Computed values

With RPBE on r2SCAN+rVV10 geometries, we obtain for a ferroelectric Pca2_1 HfO2(001) film sandwiched between Ti-terminated TiN(111) electrodes under short-circuit conditions (8 cation planes thick, rock-salt TiN strained to fit the film, abrupt single-domain model, polarization counted from cubic fluorite, with 1/2 O added for each outermost cation at its top interface, polarized away from the top interface) (remark: the same calculation in HSE06 missed its lab check) a Φn (P pointing away from the interface) of 0.93 eV, an EC − EF at the interface that the polarisation points towards of 1.25 eV, a depth of the valence-band maximum below the electrode Fermi level (P away from the interface) of 3.66 eV and a p-type Schottky barrier with polarisation pointing towards the interface of 3.33 eV.
With DFT (r2SCAN), we obtain for an O atom (bonded to 1 In and 2 Ga; 2.59 Å from the defect) at an O vacancy holding one H (charge -1; as H on metal; the missing O was bonded to 1 In, 1 Ga and 1 Zn; nearest metals Zn at 1.9 Å, Ga at 1.9 Å, In at 2.2 Å, Ga at 3.2 Å and In at 3.7 Å) in amorphous phase of In-Ga-Zn-O with 3:2:1 cation stoichiometry (remark: such values missed their lab check; a learned potential made the glass; metals trap two of the electrons, and in HSE06 such forms are almost never as stable as charge +1) an electric quadrupole coupling constant C_Q of the O-17 nucleus of 5.51 MHz and an EFG asymmetry parameter η of 0.55.
Calculations on an O atom (bonded to 1 In, 2 Ga and 1 Zn; 2.70 Å from the defect) at an O vacancy holding two H (charge 0; as two H on metals; the missing O was bonded to 2 In, 1 Ga and 1 Zn; nearest metals Zn at 2.1 Å, In at 2.2 Å, Ga at 2.3 Å, In at 2.4 Å and In at 3.3 Å) in amorphous In-Ga-Zn oxide (In:Ga:Zn = 1:2:1) with LAK on r2SCAN geometries (remark: such values missed their lab check; a learned potential made the glass) yield an electric quadrupole coupling constant C_Q of the O-17 nucleus of -2.60 MHz.
Calculations on the gas-phase ligand exchange NiCp(NO) + Al(CH3)3 → Ni(CH3)(NO) + Al(CH3)2Cp with transition-state theory with Eckart tunneling on ωB97M-V//ωB97X-D3(BJ) (remark: not checked against measurements; in ωB97M-V at 300 °C it's limited by the products' separation, so only an upper bound; spin-contaminated; overstated, as the saddle lies below the reactants) yield a log₁₀ of the second-order rate constant (cm³ molecule⁻¹ s⁻¹) in the infinite-pressure limit at 100 °C of -26.8, a log₁₀ of the second-order rate constant (cm³ molecule⁻¹ s⁻¹) in the infinite-pressure limit at 200 °C of -22.8, a log₁₀ of the second-order rate constant (cm³ molecule⁻¹ s⁻¹) in the infinite-pressure limit at 300 °C of -20.1 and a log₁₀ of the second-order rate constant (cm³ molecule⁻¹ s⁻¹) in the infinite-pressure limit at 400 °C of -18.3.
With r2SCAN+rVV10//rev-vdW-DF2, we obtain for *CH2 → *CH + *H on the Si/Ti-terminated Ti5Si3(0001) facet (remark: not checked against measurements; run without spin, with rev-vdW-DF2's change with spin added; the program warned about an electronic state) a surface reaction energy ΔE, each adsorbate in its own cell of -1.10 eV.
Calculations on substitutional C on the B site in cubic B1 N1 (F-43m, No. 216) (q = -1, with off-site relaxation of the carbon atom) with PBEsol (partly with r2SCAN force constants) + T-matrix (remark: not checked against measurements; the defect's scattering is probably a little low; a charged defect's resonance can depend on the cell's size) yield a frequency of the lowest phonon-scattering resonance, sharp or broad, determined from scattering phase shifts of 9.9 THz.
Calculations on GeH4 on fluorinated anatase TiO2(101), 5.2 terminal + 5.2 bridging F per nm² (intact molecule, surface coverage 0.86 nm^-2) with RPBE-D3//r2SCAN+rVV10 (remark: not checked against measurements) yield an adsorption energy, defined as E(adsorbate/surface) − E(surface) − E(free adsorbate) of -0.21 eV.
Calculations on gaseous BEtCl2 (name: dichloro(ethyl)borane) with G0W0@ωB97X-D3(BJ)//ωB97X-D3(BJ) yield an IE of occupied level 1, numbered from the top with degenerate levels merged of 11.6 eV, an IE of occupied level 2, numbered from the top with degenerate levels merged of 12.1 eV, an IE of occupied level 3, numbered from the top with degenerate levels merged of 12.8 eV, an IE of occupied level 4, numbered from the top with degenerate levels merged of 13.0 eV, an IE of occupied level 5, numbered from the top with degenerate levels merged of 13.5 eV and an IE of occupied level 6, numbered from the top with degenerate levels merged of 13.5 eV.